First-principles data

AlSb(110) (F-43m), 8.7 Å thick film
functional: r2SCAN+rVV10
remark: doubtful: it includes the strain energy of another functional's geometry
surface energy: 0.75 J/m2